Compound  Space group  System  Method  Remark  Result
ScRu3C  Pm-3m  -  LAK  not checked against measurements  spin-summed Fermi surface area 21.6 Å⁻²; vF (Fermi-surface average) 5.34 ×10⁵ m/s; DOS at EF 0.369 states/(eV atom)
isolated neutral Co–Br atom pair  -  lowest electronic state found, positive when Br carries the partial positive charge  scalar-relativistic r²SCAN  -  electric dipole moment at an internuclear distance of 0.25 Å 0.49 D; electric dipole moment at an internuclear distance of 0.3 Å 0.58 D; electric dipole moment at an internuclear distance of 0.35 Å 1.43 D; electric dipole moment at an internuclear distance of 0.4 Å 1.79 D; electric dipole moment at an internuclear distance of 0.45 Å 3.99 D; electric dipole moment at an internuclear distance of 0.5 Å 5.41 D
hydroxylated m-ZrO2(-111) surface (4.5 bridging OH/nm²)  -  reaction [C4H9S]* + Hf(NMe2)4 → NMe2* + [C4H9S]Hf(NMe2)3 (Hf(NMe2)4 = tetrakis(dimethylamido)hafnium) at a full inhibitor layer of butanethiol (bound by BuSH + OH* → C4H9S* + H2O; 3.0 per nm²), 1.33 nm² supercell  HSE06-D3(BJ)//r²SCAN+rVV10  not checked against measurements  ΔE_rxn (separated reactants → separated products) 0.80 eV
amorphous SiO2 surface with OH at an areal density of 4.1 nm⁻²  -  O atom (in a molecule with no bond to the surface; bonded to H and P) of intact adsorbed BuPO3H2, surface concentration Γ = 0.69 nm⁻²  HSE06 ΔSCF on r²SCAN+rVV10 geometries  not checked against measurements; one small patch, and a learned potential made the glass; the surface is metastable, as it has a lower form  core-level O 1s binding-energy shift (relative to O bonded to H and P in gaseous BuPO3H2) 0.05 eV